First-principles data

| formula | space group | case | functional | remark | result |
|---|---|---|---|---|---|
| gas-phase reaction SiH3(NSi2H6) + HF → SiH2F(NSi2H6) + H2 | - | NSi2H6: disilylamido | r²SCAN-D4//PBE0-D3(BJ) | - | heat of reaction at 298 K (ΔH, negative if exothermic) -142.2 kJ/mol |
| gaseous GaFCl2⁺ | - | doublet, cation of: dichlorofluorogallium | ωB97X-D3(BJ) | - | Ga Hirshfeld charge 0.85 e; F Hirshfeld charge -0.19 e; Hirshfeld charge per Cl atom 0.17 e; Hirshfeld N_α − N_β for the Ga atom 0.01; Hirshfeld N_α − N_β for the F atom 0.00; integrated spin density on each Cl atom (Hirshfeld partitioning) 0.50 |
| W–O bond cleavage in WO2(OH)-OWO2OH (a cluster model of WO3) by H2O2 in aqueous solution with the reagent's O–O bond left intact | - | 3 further explicit waters, etchant at 1 mol/L, a path on which the metal first binds the new group | ωB97M-V/C-PCM//B3LYP-D4 | this method missed its lab check; includes the metal's uptake of water; the metal may hold too few waters; forms with a further bridge, which can be much lower, were left out | free energy of the product complex with respect to the isolated reactants at 25 °C -4.8 kJ/mol |
| Al0.67Sc0.33N (wurtzite), Ga content 8.33% of cation sites | - | (0001) film at +1% biaxial strain, one quasi-random Al28Sc16Ga4N48 cell | r2SCAN | the same calculation in r2SCAN+rVV10 missed its lab check | ordinary component of the high-frequency dielectric tensor, E ⊥ c 5.07; electronic contribution-only relative permittivity ε_∞,33, 3 ∥ c 5.32 |
| chlorine-covered germanium (110) surface | - | neutral C atom on Ge's site, 1.36 nm² cell | RPBE//r²SCAN+rVV10 | r2SCAN+rVV10 missed its lab check; includes the strain of a crowded layer | E_seg (layer 6 → top layer), negative if favorable -0.63 eV; total-energy difference E_2nd layer − E_6th layer -0.61 eV; energy change on moving the atom from the sixth layer to the third layer -0.20 eV; layer-6-to-layer-4 segregation energy, negative values favour segregation -0.09 eV |
| NiSi | Pnma | off-center N_Ni | PBEsol + defect scattering theory | not checked against measurements | direction-averaged residual resistivity per atomic percent in the dilute limit 26.5 μΩ cm per at.% |
| clean (001) face of TiSi2 in the C54 structure | - | Mg atom (bonded to 7 C, and to 2 Si and Ti of the surface) of intact adsorbed MgCp2, coverage 0.64 per nm² | PBEsol ΔSCF on r²SCAN+rVV10 geometries | its lab check passed, but had no case like this; the thin slab distorts; the surface is metastable, as it has a lower form; partly dissociated, with a bond stretched by over 18%; its calibration, in a metal, may not carry over | Mg 2p3/2 BE (vs. E_F, one-point calibration to experiment) 50.64 eV |
| the gas-phase dissociative electron attachment e⁻ + SiH3(CF3) → SiH3⁻ + CF3 | - | - | PBE0-D3(BJ)//ωB97X-D3(BJ) | not checked against measurements | 0 K thermochemical limit for the reaction 2.09 eV |
| Co native oxide surface model: wurtzite CoO(0001), 5.7 OH/nm², all bridging | - | reaction O-H* + HfCl4 → O-HfCl3* + HCl at a full inhibitor layer of aniline (bound by aniline + OH* → C6H6N* + H2O; 3.6 per nm²), less one molecule per cell,, 1.40 nm² cell, gas at 10 Pa | transition-state theory on HSE06-D3(BJ)//r²SCAN+rVV10 | not checked against measurements; from a constrained structure, not a true saddle; the true top may be higher; with estimated vibrations | Arrhenius activation energy E_a with the adsorbed state as initial state, T = 250 °C 1.13 eV; log10(k/s⁻¹) from the adsorbed state at 250 °C 2.2; log10 of the reactive uptake coefficient at 250 °C 0.0 |
| HF-mediated Si–Ge bond scission in the SiGe model cluster SiH3-GeH3 in water | - | 3 further explicit waters, etchant at 1 mol/L, an alternative to the lowest path found, associative path | ωB97M-V/C-PCM//B3LYP-D4 | this method missed its lab check; rough, as a constrained structure stands in for a saddle; ωB97M-V's barriers for Ge and SiGe are far above those from measured etch rates | largest free energy barrier at 25 °C measured from the reactants or any preceding minimum 99.8 kJ/mol |
| GaAs | F-43m | interstitial Cu at the core of the pure-edge Lomer dislocation with As core atoms, Burgers vector 1/2⟨110⟩, line along ⟨110⟩, glide plane (001), core structure: 5/7 ring, one defect per 16.0 Å of line | r2SCAN | this method missed its lab check in Si; the clean dislocation would itself be charged; includes the potential of a charged line, which depends on the cell; the crystal between the cell's cores is strongly sheared | E_b to the dislocation, attraction positive, E_F − E_VBM = 47% of E_g, q = -1 at the core and +1 in the bulk 0.42 eV |
| OH adsorbed on Rh(211) | - | 1.07 nm² cell | r²SCAN+rVV10//rev-vdW-DF2 | the slab's lower magnetic state isn't used | average formation energy per adsorbate at a coverage of 15.9 nm⁻², relative to gas-phase H2O and H2 -0.10 eV; average formation energy per adsorbate at a coverage of 16.9 nm⁻², relative to gas-phase H2O and H2 -0.06 eV |
| the aqueous half-reaction [PtCl3(OH)2(H2O)]⁻ + 2 H⁺ + 2 e⁻ ⇌ [PtCl3(H2O)]⁻ + 2 H2O | - | - | r²SCAN-D4/SMD//B3LYP-D4 with 12 explicit outer waters | the method's mean absolute error on like measurements is 0.30 V; a species may have a lower form | standard electrode potential vs SHE 0.92 V |
| the gas-phase ion-pair formation e⁻ + GaMe(NHMe) → GaMe⁺ + NHMe⁻ + e⁻ | - | - | ωB97M-V//ωB97X-D3(BJ) | not checked against measurements | 0 K thermochemical limit for the reaction 9.16 eV |
| diamond (C) | - | Ru_C, in its lowest form at each charge | r2SCAN | one charge would lose its carrier to a band | (+/0) charge transition level above the VBM -0.34 eV; pressure derivative of the (+1/0) level position above the valence-band maximum -1 meV/GPa; ∂(E_CBM − ε(+1/0))/∂P 6 meV/GPa |
| appearance of Cl⁺ from gaseous SbCl3(PH3) under electron impact (co-products: SbCl2(PH3) + 2 e⁻) | - | - | B2GP-PLYP-D3(BJ)//ωB97X-D3(BJ) | not checked against measurements | 0 K thermochemical limit for the reaction 16.24 eV |